At the SevenNet-l3i5+D3(BJ) (machine-learned potential) level, a 2D sheet of Tl2O [R-3m] (number of layers: 1) shows an E_f of -0.52 eV atom⁻¹. According to revPBE, TiInO3 [R3c] (remark: doubtful: it includes the strain energy of another functional's geometry) has an E_f of -2.01 eV atom⁻¹. At the DFT-PBE level, MgZnGe2O6 [R3] shows an E_f of -1.82 eV atom⁻¹. At the DFT (LDA) level, ordered W0.5Mo0.5Si2 [P2] (remark: doubtful: it includes the strain energy of another functional's geometry) shows an E_f of -0.46 eV atom⁻¹.